HSE06 run on α-Al2O3 (R-3c), C on O's site, charge -2 finished: minimum principal value of the onsite force-constant tensor Φii of the carbon atom = 16.8 eV/Å², C self-force constant in the principal direction of intermediate stiffness = 36.4 eV/Å², maximum principal value of the onsite force-constant tensor Φii of the carbon atom = 45.6 eV/Å²
HSE06 run on zinc-blende InAs (No. 216), C on the In site (CIn), net charge +1 e (remark: from a small supercell, whose images affect the defect strongly) finished: isotropic on-site force constant of C = 10.7 eV/Å²